Simulation summary

| Compound | Space group | Theory | Remark | Mixing energy relative to Ca and Ag in the Fm3̄m structure [meV per atom] |
|---|---|---|---|---|
| Ag1 Ca3 | Pm3̄m | PET-OMat-S (machine-learned potential) | doubtful: the cell and its end members may not have kept one structure | -62.03 |